Within r2SCAN+D3(BJ), HfGeSe4 (I41/a) is found to have an electronic density of states near the Fermi level (within about 0.4 eV) of 0.230 states/eV per atom.